Simulation summary

Cu2In (space group Cmcm), (001) surface, 8.5 Å film | BEEF-vdW (remark: doubtful: it includes the strain energy of another functional's geometry) | surface energy: 0.73 J/m2
Hf2Ni (space group I4/mcm), (101) slab, 10.0 Å film | PET-OMat-S (machine-learned potential) | surface energy: 1.73 J/m2
Mg3Y3Au2Cu (space group P-62m), (10-10) surface, 19.6 Å film | DFT-HSE06 (remark: doubtful: it includes the strain energy of another functional's geometry) | surface energy: 1.29 J/m2
La3FeGa3Ge2 (space group P-62m), (10-10) slab, 18.5 Å film | DFT-PBEsol | surface energy: 0.96 J/m2
Au5Ag2In3 (space group C2/c), (001) slab, 7.7 Å film | DFT-HSE06 (remark: doubtful: it includes the strain energy of another functional's geometry) | surface energy: 0.74 J/m2
Ni6GeTe2 (space group I4mm), (100) slab, 7.4 Å film | DFT-r2SCAN | surface energy: 1.09 J/m2
ScZr3In3 (space group P63/m), (0001) surface, 9.8 Å film | DFT-r2SCAN | surface energy: 1.23 J/m2
MnP-type PtGe (space group Pnma), (110) surface, 4.7 Å film | DFT-HSE06 (remark: doubtful: it includes the strain energy of another functional's geometry) | surface energy: 1.28 J/m2
Sc3S2 (space group R-3c), (0001) slab, 8.8 Å film | r2SCAN+D3(BJ) | surface energy: 1.54 J/m2
Sr2ZnPAs (space group P21/m), (100) surface, 7.0 Å film | PBEsol+D3(BJ) (remark: doubtful: it includes the strain energy of another functional's geometry) | surface energy: 0.68 J/m2
Mg5Sb (space group Cmmm), (100) slab, 8.9 Å film | DFT-r2SCAN | surface energy: 0.65 J/m2
Sc6ZnBi2 (space group P-62m), (10-10) surface, 20.2 Å film | r2SCAN+D3(BJ)-ATM+SOC (remark: doubtful: it includes the strain energy of another functional's geometry) | surface energy: 1.18 J/m2